Simulation summary

formula, space group, method, result
orthorhombic Cs2NiCrS4, Fddd, HSE06, calculated direct band gap 1.16 eV
rhombohedral Ba7Pt(BO3)6, R-3, r2SCAN, single-crystal elastic constant C11 102 GPa; single-crystal elastic constant C12 39.4 GPa; single-crystal elastic constant C13 62.6 GPa; single-crystal elastic constant C33 140 GPa; single-crystal elastic constant C44 33.7 GPa; single-crystal elastic constant C14 -0.1 GPa